Task: estimate the GFN1-xTB (tight binding) result for Ga4PAs3 [R3m, No. 160] (under biaxial strain of -0.5% in the (0001) plane).
Answer: average volume per atom 23 Å3/atom

Task: estimate the PET-OMat-S (machine-learned potential) result for Li2SnWO6 [R3, No. 146].
Answer: average volume per atom 11 Å3/atom

Q: What does PET-OMat-S (machine-learned potential) give for YNiPb3 [Cmmm, No. 65]?
A: The average volume per atom is 27 Å3/atom.

Task: estimate the PBEsol result for YSc2InN4 [P2/m, No. 10] (uniaxial strain ε = +0.5% along [001]).
Answer: average volume per atom 12 Å3/atom